At the DFT (PBEsol) level, Mn3Co2NiGe6 in Cmmm shows a calculated density of 7.717 g/cc, a mean nearest-neighbour (NN) spacing of 2.430 Å, a lattice parameter a of 4.994 Å, a lattice parameter b of 8.506 Å, a unit cell dimension c of 7.874 Å and an average Ni-site bond length (10 nearest neighbors) of 2.454 Å.